Calculated properties

DFT (r2SCAN) gives In₈Sr in I4/mmm, #139 a D(E) averaged from about 0.2 eV below to about 0.2 eV above EF of 0.420 states/eV per atom.